formula & space group & system & theory & result & experimental value \\
\hline
Ag$_3$Cu$_3$Ta$_2$Te$_8$ & R3m & - & r2SCAN & density 6.65 g/cm3; E$_{compound}$ − E$_{competing}$ phases 12 meV/atom; cohesive energy of the solid 3.69 eV atom⁻¹ & - \\
NaPtGa$_2$Al$_4$ & P4/mmm & - & r2SCAN & density 5.18 g/cm3; cohesive energy of the solid 3.82 eV atom⁻¹; DOS at the Fermi level 0.284 per eV per atom & - \\
BaGe$_2$P$_2$ & R$\bar{3}$m & - & r2SCAN & density 4.83 g/cm3; E$_{compound}$ − E$_{competing}$ phases 213 meV/atom; cohesive energy of the solid 3.73 eV atom⁻¹; DOS at the Fermi level 0.05 per eV per atom & BaGe2P2 (P42mc): density = 4.6 g/cm³ (single crystal, measured density) \\
Y4O4S3 & Amm2 & - & r2SCAN & density 4.61 g/cm3; E$_{compound}$ − E$_{competing}$ phases 27 meV/atom; cohesive energy of the solid 6.51 eV atom⁻¹ & - \\
CsCu$_2$VTe$_4$ & C2 & - & r2SCAN+rVV10 & density 5.60 g/cm3; E$_{compound}$ − E$_{competing}$ phases -4 meV/atom; cohesive energy of the solid 3.54 eV atom⁻¹ & - \\
Cu$_6$Ge$_{19}$O$_{32}$ & P2/m & - & r2SCAN & density 6.52 g/cm3; E$_{compound}$ − E$_{competing}$ phases 59 meV/atom; cohesive energy of the solid 4.77 eV atom⁻¹; DOS at the Fermi level 0.07 per eV per atom & - \\
HfNb$_6$Mo$_5$ & P$\bar{3}$m1 & - & r2SCAN & density 9.83 g/cm3; cohesive energy of the solid 6.17 eV atom⁻¹; DOS at the Fermi level 0.81 per eV per atom & - \\
Mg$_6$B$_2$N & P$\bar{6}$m2 & - & r2SCAN & density 2.17 g/cm3; E$_{compound}$ − E$_{competing}$ phases 93 meV/atom; cohesive energy of the solid 3.29 eV atom⁻¹; DOS at the Fermi level 0.25 per eV per atom & - \\
TaOBr$_3$ (tantalum oxytribromide) & P2$_1$/m & - & PBEsol & density 4.31 g/cm3; E$_{compound}$ − E$_{competing}$ phases -5 meV/atom & - \\
Nb$_2$MoO$_8$ & Cmm2 & - & r2SCAN+rVV10 & density 5.20 g/cm3; E$_{compound}$ − E$_{competing}$ phases 5 meV/atom; cohesive energy of the solid 6.47 eV atom⁻¹ & - \\
BaBi & P-62m & - & r2SCAN+rVV10 & density 6.41 g/cm3; E$_{compound}$ − E$_{competing}$ phases 14 meV/atom; cohesive energy of the solid 3.48 eV atom⁻¹ & - \\
Ga$_2$SiTe & I$\bar{4}$2d & - & r2SCAN+rVV10 & density 4.81 g/cm3; cohesive energy of the solid 3.53 eV atom⁻¹ & - \\
Y$_2$S$_3$ (yttrium sulfide) & C2/m & - & r2SCAN & density 3.48 g/cm3; E$_{compound}$ − E$_{competing}$ phases 36 meV/atom; cohesive energy of the solid 5.79 eV atom⁻¹ & Y2S3 (P21/m): cohesive energy = 5.91 eV per atom (heats of formation); Y2S3 (monoclinic, P21/m): density = 3.86 g/cm³ \\
Ca$_2$PO$_3$N & P2$_1$2$_1$2$_1$ & no spin & r2SCAN & density 3.34 g/cm3; cohesive energy of the solid 5.63 eV atom⁻¹ & - \\
SrZrTe$_3$ & Pnma & - & r2SCAN+rVV10 & density 5.85 g/cm3; E$_{compound}$ − E$_{competing}$ phases 57 meV/atom; cohesive energy of the solid 4.48 eV atom⁻¹; DOS at the Fermi level 0.05 per eV per atom & - \\
SnSe (tin selenide) & R$\bar{3}$m & - & r2SCAN+rVV10 & density 5.65 g/cm3; cohesive energy of the solid 3.50 eV atom⁻¹ & SnSe (Pnma): density = 6.179 g/cm³, cohesive energy = 619 kJ/mol (heats of formation) \\
WB6O12 & R-3 & - & r2SCAN & density 3.46 g/cm3; E$_{compound}$ − E$_{competing}$ phases 60 meV/atom; cohesive energy of the solid 6.60 eV atom⁻¹ & - \\
SiB$_4$P$_3$ & P$\bar{4}$3m & - & r2SCAN & density 2.86 g/cm3; E$_{compound}$ − E$_{competing}$ phases 158 meV/atom; cohesive energy of the solid 5.19 eV atom⁻¹; DOS at the Fermi level 0.27 per eV per atom & - \\
LiZrTe$_2$ & P$\bar{3}$m1 & - & r2SCAN+D4 & density 5.91 g/cm3; E$_{compound}$ − E$_{competing}$ phases 5 meV/atom; DOS at the Fermi level 0.49 per eV per atom & - \\
Ca$_4$YO$_5$ & I4/m & - & r2SCAN & density 3.99 g/cm3; E$_{compound}$ − E$_{competing}$ phases 58 meV/atom; cohesive energy of the solid 5.83 eV atom⁻¹; DOS at the Fermi level 0.19 per eV per atom & - \\
2H-barium nickelate & P6$_3$/mmc & - & r2SCAN & density 6.13 g/cm3; cohesive energy of the solid 5.00 eV atom⁻¹ & - \\
ordered Hf$_{0.5}$Zr$_{0.5}$S$_3$ & Pm & - & r2SCAN+rVV10 & density 4.64 g/cm3; E$_{compound}$ − E$_{competing}$ phases 0 meV/atom; cohesive energy of the solid 5.31 eV atom⁻¹ & - \\
MgTe$_9$ & C2 & - & r2SCAN+rVV10 & density 5.87 g/cm3; E$_{compound}$ − E$_{competing}$ phases 48 meV/atom; cohesive energy of the solid 2.60 eV atom⁻¹ & - \\
Ni$_4$O$_5$ & I4/m & - & r2SCAN & density 6.11 g/cm3; E$_{compound}$ − E$_{competing}$ phases 104 meV/atom; cohesive energy of the solid 4.68 eV atom⁻¹; DOS at the Fermi level 0.43 per eV per atom & - \\
Cu2ZnP8 & P21/c & - & r2SCAN & density 3.90 g/cm3; E$_{compound}$ − E$_{competing}$ phases 49 meV/atom; cohesive energy of the solid 3.46 eV atom⁻¹ & - \\
Pd7S8 & P-4 & - & r2SCAN & density 6.01 g/cm3; E$_{compound}$ − E$_{competing}$ phases 118 meV/atom; cohesive energy of the solid 3.81 eV atom⁻¹; DOS at the Fermi level 0.69 per eV per atom & - \\
In$_4$Sn$_2$Bi & I4/mmm & - & r2SCAN & density 7.73 g/cm3; E$_{compound}$ − E$_{competing}$ phases 121 meV/atom; cohesive energy of the solid 2.53 eV atom⁻¹; DOS at the Fermi level 0.45 per eV per atom & - \\
InVO$_3$ & P6$_3$mc & - & r2SCAN+U & density 5.98 g/cm3; E$_{compound}$ − E$_{competing}$ phases 91 meV/atom & - \\
SrPb$_3$O & P4/nmm & - & r2SCAN & density 9.18 g/cm3; E$_{compound}$ − E$_{competing}$ phases 94 meV/atom; DOS at the Fermi level 0.33 per eV per atom & - \\
Ti3Nb3W2O16 & P-1 & - & optB86b-vdW & density 6.43 g/cm3; DOS at the Fermi level 0.595 per eV per atom & - \\
As$_2$Se$_3$ (arsenic triselenide) & R$\bar{3}$m & - & r2SCAN+D4 & density 5.53 g/cm3; E$_{compound}$ − E$_{competing}$ phases 43 meV/atom & As2Se3 (monoclinic, P21/c): density = 4.85 g/cm³ (single crystal, 293 K) \\
CsRbHfO3 & #11 & - & r2SCAN & density 6.02 g/cm3; E$_{compound}$ − E$_{competing}$ phases -6 meV/atom; cohesive energy of the solid 5.42 eV atom⁻¹ & - \\